Calculated properties

Compound; Space group; System; Theory; Remark; Result; lab value
BaAg2Se2; P-3m1; -; r²SCAN; -; volume 26.9 Å³/atom; -
ordered PbTe0.25Se0.75; Pm-3m; -3.6% axial strain in the [111] direction; GFN1-xTB (tight binding); -; lowest ω_opt(Γ) (< 0 if imaginary) -70.18 cm^-1; -
wurtzite BP; P6_3mc; -; GGA-PBEsol; -; "lowest ω_opt(Γ) (< 0 if imaginary) 209.6 cm^-1; mean clamped-ion dielectric constant 9.290"; BP (F-43m): electronic permittivity = 7.8 (300 K)
CsCoB3F12; Cm; -; r²SCAN; -; magnetization M 0.18 μB/atom; -
KBiTi2O6; Fm-3m; -; revPBE; doubtful; reciprocal of the direction-averaged inverse hole effective mass 1.408 mₑ; -
Ba3SrTa2O9; P-3m1; -2% biaxial strain in the (11-20) plane; GGA-PBEsol; -; strain perpendicular to the (11-20) plane 1.544 %; -
Co3Ge2; P-6m2; -; GGA-PBEsol; -; "electronic DOS in a window of about ±0.2 eV centered on the Fermi energy 0.947 states/eV per atom; spin polarization near the Fermi level -31.89 %; largest atomic spin magnetic moment 0.806 Bohr magnetons"; -
PtNiTe2; R3m; -; PBE+D3(BJ); -; "electronic DOS in a window of about ±0.2 eV centered on the Fermi energy 0.515 states/eV per atom; mean carrier speed at the Fermi energy 7.065 10⁵ m/s"; -